Simulation summary

HSE06 hybrid DFT run on AlN (aluminum nitride), pair made of lithium replacing aluminum and yttrium replacing aluminum (Li_Al–Y_Al) (remark: the host may rearrange around Li_Al–Y_Al(+2)) finished: association energy (> 0 is attractive) for Li_Al[+] + Y_Al[+] → (Li_Al–Y_Al)[2+] = 0.92 eV
HSE06 hybrid DFT run on Mg2HgZnSe4 (magnesium mercury zinc selenide) [No. 121], magnesium vacancy (V_Mg) (remark: further charges may be stable) finished: transition level (4+/2+) above Ev = 0.01 eV, transition level (4+/2+) below Ec = 2.12 eV, transition level (2+/0) above Ev = 0.67 eV, transition level (2+/0) below Ec = 1.47 eV, transition level (0/2-) above Ev = 1.09 eV, transition level (0/2-) below Ec = 1.05 eV
HSE06 hybrid DFT run on wurtzite GaN [P63mc], Li on Ga's site next to interstitial F (remark: Li_Ga–F_i(0) can rearrange into a lower defect; Li_Ga–F_i can rearrange into a lower defect) finished: magnetic moment (q = 0) = 1 μB
r²SCAN with HSE06 band edges run on Cu2ZnSnSeS3 [No. 1], antimony replacing tin (Sb_Sn), at the chemical potential limit most favorable to the defect finished: formation energy in the +1 charge state with the Fermi level at the valence band maximum = 0.35 eV, formation energy in the 0 charge state with the Fermi level at the valence band maximum = 0.97 eV, formation energy in the -1 charge state with the Fermi level at the valence band maximum = 2.02 eV
r2SCAN meta-GGA run on Gd11Y5O24 (gadolinium yttrium oxide) [No. 5], (001)-oriented surface, terminated by GdO3 over GdY, from the bulk band edges finished: ionization potential = 4.8 eV
r²SCAN+U+rVV10 run on Ge2VI6 [No. 12] finished: distance between the nearest vanadium and iodine atoms = 2.87 Å, distance between the nearest germanium and iodine atoms = 2.98 Å
r²SCAN+U run on Ag2CoF6 (silver cobalt fluoride) [No. 136] finished: μ0M = 0.28 T, spin polarization ratio at the Fermi level = 100 %
r²SCAN with HSE06 band edges run on rock salt MgS, dysprosium replacing magnesium (Dy_Mg) (remark: further charges may be stable; 4f levels left out) finished: donor level (+/0) above Ev = 3.58 eV, donor level (+/0) below Ec = 0.22 eV
r²SCAN+rVV10 run on SnGeTe2 [R-3m], (10-11) surface, ending in half a plane of Ge over Te, from the bulk band edges finished: ionization potential = 4.2 eV
r2SCAN meta-GGA run on Ba0.375Sr0.625Cu2O2 [I41/amd], random alloy finished: E_form = -1.5 eV per atom
HSE06 hybrid DFT run on HfZrO4 (hafnium zirconium oxide) [No. 7], pair made of aluminum replacing zirconium and titanium replacing hafnium (Al_Zr–Ti_Hf), ordered alloy phase (remark: the host may rearrange around Al_Zr–Ti_Hf(+2); another spin is within 0.1 eV) finished: magnetic moment (q = +2) = 3 μB
r2SCAN meta-GGA run on MgNb2O4 (magnesium niobium oxide) [No. 57], (010)-oriented surface, terminated by half a layer of Mg over 2 O, 2 Nb, 2 O, Mg and 2 O, from the bulk band edges finished: E_vac − E_CBM = 0.6 eV
r²SCAN+rVV10 with HSE06 band edges run on AgCuAl2Te4 (silver copper aluminum telluride) [No. 82], silicon replacing aluminum (Si_Al), 2b site (0, 0, 0.5), under growth conditions most favorable to the defect (remark: further charges may be stable) finished: formation energy in the +1 charge state with the Fermi level at the valence band maximum = -0.14 eV, formation energy in the 0 charge state with the Fermi level at the valence band maximum = 1.23 eV, formation energy in the -1 charge state with the Fermi level at the valence band maximum = 2.55 eV, formation energy in the -2 charge state with the Fermi level at the valence band maximum = 4.97 eV, formation energy in the -3 charge state with the Fermi level at the valence band maximum = 7.54 eV
DD-RSH-CAM run on Dy2O3 [Ia-3], interstitial Mo (remark: further charges may be stable; 4f levels left out) finished: triple donor level (3+/2+) above Ev = 4.08 eV, triple donor level (3+/2+) below Ec = 2.83 eV, double donor level (2+/+) above Ev = 4.33 eV, double donor level (2+/+) below Ec = 2.58 eV, donor level (+/0) above Ev = 5.40 eV, donor level (+/0) below Ec = 1.51 eV
HSE06 hybrid DFT run on wurtzite ZnS [No. 186], hydrogen interstitial defect (H_i) finished: transition level (+/-) above Ev = 2.23 eV, transition level (+/-) below Ec = 1.21 eV
r²SCAN+rVV10 run on Ba7TeSe5 [Cmcm], (001) surface, ending in half a plane of BaTe over Ba finished: surface energy = 0.4 J/m^2
HSE06 hybrid DFT run on ZnO (zinc oxide), pair made of the oxygen vacancy and the oxygen vacancy (V_O–V_O) finished: magnetic moment (q = +2) = 0 μB, magnetic moment (q = 0) = 0 μB
r2SCAN meta-GGA run on P2O5 (010) [No. 43], terminated by O over P finished: calculated band gap at the surface = 4.52 eV
r²SCAN+rVV10 with HSE06 band edges run on Cs2Ac2ZrSe6 (cesium actinium zirconium selenide) [No. 12], zirconium vacancy (V_Zr), at the chemical potential limit most favorable to the defect (remark: further charges may be stable) finished: formation energy in the -2 charge state with the Fermi level at the valence band maximum = 6.57 eV, formation energy in the -3 charge state with the Fermi level at the valence band maximum = 7.97 eV, formation energy in the -4 charge state with the Fermi level at the valence band maximum = 9.73 eV
r²SCAN+rVV10 with HSE06 band edges run on As2Se3 [No. 2], magnesium replacing arsenic (Mg_As), Wyckoff site 2i, x = 0.06, y = 0.13, z = 0.16 (remark: further charges may be stable) finished: transition level (+/-) above Ev = 0.51 eV, transition level (+/-) below Ec = 1.39 eV
HSE06 hybrid DFT run on C3H6KO7P (101) [No. 19], terminated by H (out of KH) over H (out of HC), HO2 (out of KHO3), KO (out of KHO3), O, C (out of HC), P, C, H, K (out of KH) and H, from the bulk band edges finished: E_vac − E_CBM = -0.1 eV
r2SCAN meta-GGA run on CsMgH3 [R-3m], (10-14) surface, ending in half a plane of Mg2H2 over 2 H, from the bulk band edges finished: E_vac − E_CBM = 1.7 eV
r²SCAN+rVV10 run on Ba-Ga compound Ba2Ga [No. 139] finished: monolayer strain on release from the crystal = -1.2 %, stacking period per layer in the parent crystal = 7.46 Å, minimum interatomic separation between neighbouring layers = 4.79 Å
r2SCAN meta-GGA run on Au-In compound Au3In [No. 59], (001)-oriented surface, terminated by AuIn over 2 Au finished: work function = 4.6 eV